Computed values

When W₄Se₃Te₅ (space group P3m1) is calculated with DFT-LDA (remark: doubtful: it includes the strain energy of another functional's geometry), the ΔE_f is -0.21 eV atom⁻¹. When MgCaNH (space group I4₁md) is calculated with DFT (PBE), the ΔE_f is -0.61 eV atom⁻¹. We ran DFT-LDA on Sn₃TiS₃Se₅ (space group P3m1) (remark: doubtful: it includes the strain energy of another functional's geometry) and found that its ΔE_f is -0.56 eV atom⁻¹. We ran MACE-MPA-0 (machine-learned potential) on SnPtS2Se2 (space group C2/m) (remark: doubtful: it includes the strain energy of another functional's geometry) and found that its ΔE_f is -0.35 eV atom⁻¹. We ran r2SCAN meta-GGA on MoReO₆ (space group P42₁2) and found that its ΔE_f is -1.89 eV atom⁻¹. We ran MACE-MPA-0 (machine-learned potential) on Ti₂PbSrO₆ (space group P4mm) and found that its ΔE_f is -2.88 eV atom⁻¹. When Ga₂PSb (space group Ima2) is calculated with DFT-LDA (remark: doubtful: it includes the strain energy of another functional's geometry), the ΔE_f is -0.19 eV atom⁻¹. When PbSn₂SeTe₂ (space group P3m1) is calculated with DFT (PBE), the ΔE_f is -0.37 eV atom⁻¹. When LiAgSb₂F₁₂ (space group R3̄m) is calculated with DFT (PBE) (remark: doubtful: it includes the strain energy of another functional's geometry), the ΔE_f is -2.26 eV atom⁻¹. We ran MACE-MPA-0 (machine-learned potential) on SnGe₂Se₃ (space group P4/mmm) and found that its ΔE_f is -0.27 eV atom⁻¹. When Cd2SSe (space group P3m1) is calculated with r2SCAN meta-GGA, the ΔE_f is -0.77 eV atom⁻¹. When Ta₂O₅ (space group Pbam) is calculated with DFT (PBE) (remark: doubtful: it includes the strain energy of another functional's geometry), the ΔE_f is -2.76 eV atom⁻¹. Measurements on Ta2O5 (β, orthorhombic) find a formation enthalpy of -2047.3 kJ/mol. We ran DFT (PBE) on Al₂GaAsSb₂ (space group Pm) and found that its ΔE_f is -0.23 eV atom⁻¹. When Ti₂CSi (space group Pmm2) is calculated with r2SCAN meta-GGA (remark: doubtful: it includes the strain energy of another functional's geometry), the ΔE_f is -0.37 eV atom⁻¹. We ran DFT-LDA on Sn₂AuCu₂Pd (space group I4mm) and found that its ΔE_f is -0.21 eV atom⁻¹. We ran DFT (PBEsol) on TaSi₂CGe₂ (space group Imm2) and found that its ΔE_f is 0.27 eV atom⁻¹.